DFT results

Compound	Space group	System	Theory	Result	lab value
B31 manganese monophosphide	-	-	r²SCAN	crystal density 5.78 g/cm³; cohesive energy per atom 3.87 eV/atom; electronic DOS g(E_F) 0.469 per eV per atom	density = 5.776 g/cm³ (X-ray)
Be2Os2U	I4/mmm, No. 139	-	r²SCAN	crystal density 14.52 g/cm³; cohesive energy per atom 6.01 eV/atom; electronic DOS g(E_F) 0.80 per eV per atom	-
YAuGe	Imm2	-	r²SCAN	crystal density 9.55 g/cm³; formation energy with respect to competing phases 45 meV atom⁻¹; cohesive energy per atom 4.68 eV/atom; electronic DOS g(E_F) 0.47 per eV per atom	-
K5Mo11O31	Amm2	-	r²SCAN	crystal density 4.93 g/cm³; formation energy with respect to competing phases 16 meV atom⁻¹; cohesive energy per atom 5.46 eV/atom; electronic DOS g(E_F) 0.24 per eV per atom	-
F4NaNi	Cmc21, No. 36	-	r²SCAN+U	magnetic moment 0.00 μB/atom	-
AsIrLu	P-62m, No. 189	-	r²SCAN	magnetic moment 0.00 μB/atom	-
MgSmSn	I4/mmm, No. 139	-	r²SCAN	crystal density 6.11 g/cm³; formation energy with respect to competing phases -61 meV atom⁻¹; electronic DOS g(E_F) 0.37 per eV per atom	-
CoO7S2	C2, No. 5	-	PBEsol+U+V (U and V by linear response)	maximum local magnetic moment (PBEsol+U+V) 2.66 Bohr magnetons	-
In3La2	P4/mbm, No. 127	-	the learned potential PET-MAD, at its own relaxed structure and not DFT's	equilibrium volume predicted by a machine-learned interatomic potential 29.27 Å3/atom; formation energy from geometry optimization with a machine learning interatomic potential alone -0.651 eV/atom; E_hull (ML potential only, no DFT relaxation) 35 meV atom⁻¹	-
AsCoMn	P4/nmm, No. 129	-	PBE	magnetic moment 0.00 μB/atom	-
FeLiS2	I-42d, No. 122	transition: Néel	r²SCAN fit to orders	paramagnetic Curie temperature θ_p by total-energy mapping of magnetic orders -2368 K; magnon bandwidth from energy mapping 192 meV; spin-wave velocity v_sw from exchange constants fitted to different magnetic orders 72.3 km s⁻¹	-
Cs2WO4	P-3m1	-	HSE06	calculated E_g^dir 6.17 eV	-
FK2O3Ta	I4mm, No. 107	-	r²SCAN	atomic volume 15.3 Å3/atom	-
GdCrO3 (gadolinium orthochromite)	Cmcm, No. 63	-	r²SCAN+U	magnetic moment 0.80 μB/atom	-
TlCuTe	Pnma	-	r²SCAN+rVV10	atomic volume 24.1 Å3/atom	-
Ga2O3	Pnma	-	r²SCAN+U	calculated band gap 2.57 eV	Ga2O3 (C2/m): band gap = 4.9 eV (direct)